First-principles data

Sodium incorporated on the gallium sublattice in wurtzite GaN (charge 0, spin 1, about Cs symmetry, nucleus: Na with 4 N at 2.18 to 2.25 Å, part of the defect, 2.25 Å from the atom with the most spin) was studied in DFT-HSE06 (remark: the isotropic part lacks core polarization), where its ²³Na Fermi contact term equals -8.26 MHz and its ²³Na axial hyperfine parameter b (with A∥ = a + 2b) equals -5.46 MHz.